Calculated properties

We ran hybrid DFT (HSE06) on Ta2TiSi2C5 in P3m1 (P3m1 order with 20% unlike pairs) and found that its N(E) within ~0.4 eV of E_F is 0.226 states/eV per atom.
We ran SG4 on orthorhombic Au₄PdY in Cmcm and found that its N(E) within ~0.4 eV of E_F is 0.332 states/eV per atom and its energy relative to the R3m phase is 18.01 meV per atom.
We ran DFT (PBEsol) on BaGd2Se3 in C2/m (-0.8% biaxial strain in the (100) plane) and found that its N(E) within ~0.4 eV of E_F is 1.672 states/eV per atom, its largest atomic spin magnetic moment is 6.898 μB, its strain-induced change in total energy is 1.062 meV per atom and its average in-plane stress (tensile positive) is -0.838 GPa.
We ran hybrid DFT (HSE06) on AgAuZnSiS4 in I-4 (+2% biaxial strain in the (001) plane, other dimensions held) and found that its computed lowest direct bandgap is 1.850 eV, its strain-induced change in total energy is 6.810 meV per atom and its average in-plane stress (tensile positive) is 2.649 GPa.
When monoclinic Zn₇MgO₈ in Cm is calculated with DFT (r2SCAN), the electron band mass is 0.22 mₑ.
We ran EAM (force field) on Pt3Ni4Cu in I4/mmm (at 5 GPa) and found that its V/N is 12 Å^3/atom.
When Co4Sb4SeS3 in R3 is calculated with DFT (r2SCAN), the formation energy is -0.3 eV per atom.
When tetragonal Zr₃Ba₄O₁₀ in I4/mmm (under an applied pressure of 12 GPa) is calculated with rigid-ion Morse (force field), the V/N is 15 Å^3/atom.